Calculated properties

Q: What does PET-OMat-S (machine-learned potential) give for Si2S3Se (space group P-1) (P-1 order with 50% unlike pairs) (remark: doubtful: it includes the strain energy of another functional's geometry)?
A: The relative energy E_rel (reference: Cm ordering) is -0.311 meV per atom.